Formula, Space group, Case, Theory, Result
B8 FeO, -, "+4.5% [11-20] uniaxial strain, lateral dimensions fixed", DFT-PBE, mean NN distance 2.158 Å; shortest center-to-vertex distance in the Fe coordination polyhedron 2.158 Å; longest Fe–X distance (X = first-shell neighbor) 2.175 Å
Nb4MoN5, R-3m, under 10 GPa pressure, DFT-PBEsol, unit-cell parameter a 3.069 Å; lattice parameter c 37.12 Å; crystallographic density D_x 8.844 g cm⁻³; mean NN distance 2.155 Å; shortest center-to-vertex distance in the N coordination polyhedron 2.143 Å; longest N–X distance (X = first-shell neighbor) 2.179 Å